Computed values

Task: estimate the r2SCAN result for hexagonal Zr₅Sb₄ (space group P6₃/mcm, no. 193).
Answer: computed E_g 0.00 eV

Q: What does DD-r²SCANH with spin-orbit coupling give for rock-salt CaSe (space group Fm3̄m, no. 225)?
A: The computed E_g is 3.48 eV.
Measurements on CaSe (Fm-3m) find a band gap of 3.85 eV (NaCl type, single crystal, 2 K, indirect, X conduction band to Γ valence band).

Q: What does PBE0 give for orthorhombic HeSiO₂ (space group Ima2, no. 46)?
A: The computed E_g is 9.56 eV.

Task: estimate the PBE result for monoclinic NaB₃O₅ (space group Cc, no. 9) (without spin polarization).
Answer: computed E_g 5.61 eV